Simulation summary

With r²SCAN, we obtain for an ordered alloy with yttrium at a site fraction x = 1/4 on the aluminum sublattice of AlN [P6_3mc] (wurtzite-type, uncharged Al3YN4 cell with P3m1 symmetry, Y ordered into full (0001) monolayers, shear plane (10-10), shear direction [-12-10], stress-free in all other components) (remark: the cell distorts with no load, and only one orientation of that was followed; a plane has slipped, so the cell is no longer wurtzite) an interatomic distance of the most elongated Al-N neighbor pair at 17.5% applied shear strain of 2.054 Å, an interatomic distance of the most elongated Al-N neighbor pair at 21% applied shear strain of 2.061 Å and an interatomic distance of the most elongated Al-N neighbor pair at 24.5% applied shear strain of 2.061 Å.
With r²SCAN, we obtain for interstitial In in amorphous Ru70Ta30 (atom relaxed after insertion at the largest voids, unweighted mean over sites) (remark: this method missed its lab check; a learned potential made the glass; other atoms move most in some hops; single hops understate the barrier to diffusion) a lowest barrier for a single hop of 1.83 eV.